DFT results

Q: What does r²SCAN on PBEsol geometries give for a-Ti48Al12O40 (melt-and-quench method) (remark: a learned potential made the glass)?
A: The rough fraction of the site-projected N(E_F) on Ti sites is 93 %, the rough fraction of the site-projected N(E_F) on Al sites is 2 % and the rough fraction of the site-projected N(E_F) on O sites is 6 %.